Computed values

an N vacancy near the interface of Si3N4 on polar GaN surfaces (5.1 Å into amorphous Si3N4 from interface 1 (Ga face, (0001), of GaN)) was studied in HSE06 hybrid DFT (remark: one site in one model; a metastable level; the glass itself may hold the carrier; includes a wider rearrangement of the stack; the carrier is trapped on other atoms nearby; this method missed its lab check), where its transition level above valence band of GaN (+2/+1) equals 0.61 eV.
Within HSE06 hybrid DFT, a Ga vacancy near the SiO2/GaN(1-100) interface (1.5 Å into the GaN from interface 2, site bonded to 4 N) (remark: one site in one model; the defect moves or rebonds away from this site; this method missed its lab check) is found to have a transition level above valence band of GaN (+3/+1) of 0.73 eV, a transition level below conduction band of GaN (+3/+1) of 2.48 eV, a transition level above valence band of amorphous SiO2 (+3/+1) of 2.01 eV, a transition level below conduction band of amorphous SiO2 (+3/+1) of 5.47 eV, a transition level above valence band of GaN (+1/0) of 0.90 eV and a transition level below conduction band of GaN (+1/0) of 2.31 eV.
Within TASK, Si on Ga's site with added H near the interface of Al2O3 on GaN(0001) (3.5 Å deep in GaN, interface 1, Ga-face (0001) GaN/Al2O3) (remark: one site in one model; a metastable level in HSE06; the passivant doesn't stay bonded at the defect; the same calculation in HSE06 missed its lab check) is found to have a transition level above valence band of GaN (+1/0) of 0.69 eV.
an Al vacancy in the interfacial region of pseudomorphic Al0.25Ga0.75N on GaN(0001) (d = 1.0 Å into Al0.25Ga0.75N from interface 2, (000-1) N-face of GaN abutting Al0.25Ga0.75N, NN: 4 N) was studied in HSE06 hybrid DFT (remark: one site in one model; a metastable level; the defect moves or rebonds away from this site; this method missed its lab check), where its transition level above valence band of GaN (+3/+2) equals 0.93 eV, its transition level below conduction band of GaN (+3/+2) equals 2.28 eV, its transition level above valence band of Al0.25Ga0.75N (+3/+2) equals 1.15 eV and its transition level below conduction band of Al0.25Ga0.75N (+3/+2) equals 2.57 eV.
a Ga vacancy near the interface of Al2SiO5 on GaN(0001) (4.1 Å into the GaN from interface 2, the N face, (000-1), of GaN against Al2SiO5, at a site bonded to 4 N) was studied in TASK (remark: one site in one model; the same calculation in HSE06 missed its lab check), where its transition level above valence band of GaN (0/-1) equals 0.99 eV and its transition level above valence band of GaN (-1/-2) equals 1.38 eV.
an N vacancy in the interfacial region of pseudomorphic Al0.5Ga0.5N on GaN(0001) (6.1 Å from interface 1 into the Al0.5Ga0.5N facing the Ga-polar (0001) face of GaN, bonded to 2 Al plus 2 Ga) was studied in HISS (remark: one site in one model; the same calculation in HSE06 missed its lab check), where its transition level above valence band of GaN (+3/+1) equals 0.99 eV and its transition level above valence band of GaN (+1/0) equals 3.80 eV.